First-principles data

crystal  space group  functional  result
Pd4PtAu  P4/mmm  r2SCAN  Im ε_inter at ħω = 0.5 eV 110; Im ε_inter at ħω = 0.75 eV 61; Im ε_inter at ħω = 1 eV 43; Im ε_inter at ħω = 1.25 eV 32; Im ε_inter at ħω = 1.5 eV 27; Im ε_inter at ħω = 2 eV 18
Zr2Al3C4 (zirconium aluminum carbide)  P6_3/mmc  r2SCAN  Im ε_inter at ħω = 3 eV 4.5; Im ε_inter at ħω = 5 eV 11
TaO2  I41/amd  r2SCAN  Im ε_inter at ħω = 3 eV 4.6; Im ε_inter at ħω = 5 eV 2.2
intermetallic AgAuZn4  C2/m  r2SCAN  Im ε_inter at ħω = 0.5 eV 37; Im ε_inter at ħω = 0.75 eV 37; Im ε_inter at ħω = 1 eV 44; Im ε_inter at ħω = 1.25 eV 36; Im ε_inter at ħω = 1.5 eV 21; Im ε_inter at ħω = 2 eV 18
intermetallic Mn2Ni3Ga  P-3m1  r2SCAN  Im ε_inter at ħω = 0.5 eV 44; Im ε_inter at ħω = 0.75 eV 27; Im ε_inter at ħω = 1 eV 9.5; Im ε_inter at ħω = 1.25 eV 9.5; Im ε_inter at ħω = 1.5 eV 11; Im ε_inter at ħω = 2 eV 13
Pd2Cu3Zn4  C2/m  r2SCAN  Im ε_inter at ħω = 0.5 eV 46; Im ε_inter at ħω = 0.75 eV 23; Im ε_inter at ħω = 1 eV 23; Im ε_inter at ħω = 1.25 eV 17; Im ε_inter at ħω = 1.5 eV 15; Im ε_inter at ħω = 2 eV 5.2
Hf3ZrCo4  R-3m  r2SCAN  Im ε_inter at ħω = 3 eV 20; Im ε_inter at ħω = 5 eV 13
Y6Ni2Pd  Immm  r2SCAN  Im ε_inter at ħω = 0.5 eV 68; Im ε_inter at ħω = 0.75 eV 43; Im ε_inter at ħω = 1 eV 32; Im ε_inter at ħω = 1.25 eV 29; Im ε_inter at ħω = 1.5 eV 27; Im ε_inter at ħω = 2 eV 21
Zr2AlSi3 (zirconium aluminum silicide)  Amm2  r2SCAN  Im ε_inter at ħω = 0.5 eV 34; Im ε_inter at ħω = 0.75 eV 29; Im ε_inter at ħω = 1 eV 26; Im ε_inter at ħω = 1.25 eV 26; Im ε_inter at ħω = 1.5 eV 22; Im ε_inter at ħω = 2 eV 20
intermetallic Ba2PdPt3Ga4  P-4m2  r2SCAN  Im ε_inter at ħω = 3 eV 8.3; Im ε_inter at ħω = 5 eV 5.4
NiAuO2 (nickel gold oxide)  P6_3/mmc  r²SCAN+U  Im ε_inter at ħω = 3 eV 4.8; Im ε_inter at ħω = 5 eV 8.2
Ru4ZnSi3 (ruthenium zinc silicide)  P4/mmm  r2SCAN  Im ε_inter at ħω = 0.5 eV 38; Im ε_inter at ħω = 0.75 eV 14; Im ε_inter at ħω = 1 eV 6.3; Im ε_inter at ħω = 1.25 eV 3.9; Im ε_inter at ħω = 1.5 eV 3.1; Im ε_inter at ħω = 2 eV 6.0
intermetallic Pd3Pt4Zn  C2/m  r2SCAN  Im ε_inter at ħω = 0.5 eV 129; Im ε_inter at ħω = 0.75 eV 60; Im ε_inter at ħω = 1 eV 42; Im ε_inter at ħω = 1.25 eV 37; Im ε_inter at ħω = 1.5 eV 28; Im ε_inter at ħω = 2 eV 19
La3Cu4P4  Immm  r2SCAN  Im ε_inter at ħω = 0.5 eV 31; Im ε_inter at ħω = 0.75 eV 24; Im ε_inter at ħω = 1 eV 24; Im ε_inter at ħω = 1.25 eV 17; Im ε_inter at ħω = 1.5 eV 12; Im ε_inter at ħω = 2 eV 17
intermetallic MgCuIn4  I4/mcm  r2SCAN  Im ε_inter at ħω = 3 eV 8.1; Im ε_inter at ħω = 5 eV 2.2
La2ZnAs4 (lanthanum zinc arsenide)  I-4m2  r2SCAN  Im ε_inter at ħω = 3 eV 13; Im ε_inter at ħω = 5 eV 8.9